Sc3Sb2Se (space group P-3m1)
functional: r2SCAN+rVV10
modulus of rigidity (G): 48 GPa
elastic modulus (E): 118 GPa

HfTiAl6 (space group P4/mmm, no. 123)
functional: r²SCAN
density: 4.93 g/cm^3
energy relative to the most stable decomposition products: 17 meV per atom
cohesive energy of the solid: 4.50 eV per atom
D(E_F): 0.35 per eV per atom

Li2BaMg2Ge2 (01-15) (space group R-3m, no. 166)
functional: r2SCAN+rVV10
γ_surf: 0.81 J m⁻²

Cu3Au-type Pd3Sn (111)
functional: r²SCAN
r2SCAN E_ads(H2O, molecular): -0.30 eV